{"formula": "CaAg2Ga", "sg": "R-3m", "case": "(10-10) face, d_slab = 7.8 Å", "xc": "HISS", "D(E) averaged from about 0.2 eV below to about 0.2 eV above E_F [states/eV per atom]": 0.445}